With r²SCAN, we obtain for Ag2 Be1 Ge1 Se1 Te3 (P1, no. 1) (-1.5% (001) biaxial strain) a min. optical phonon freq. at Γ (imag. as negative) of 28.64 cm⁻¹.